DFT results

crystal, case, theory, rise of the C (at 35.49 fs) [Å], rise of the C (at 47.46 fs) [Å], rise of the C (at 60.97 fs) [Å], rise of the C (at 77.66 fs) [Å]
(0001)-oriented 4H-SiC surface bearing one H per top Si atom, "recoil ejection of C from the surface, kick 25° from the outward normal at a random open azimuth to the C atom, which has 4 C-Si bonds to the surface and lies 2.10 Å below the highest atom, 0.98 nm² cell at 0 K, one trajectory after a recoil of 19.69 eV", r2SCAN molecular dynamics, 3.52, 4.04, 4.51, 5.01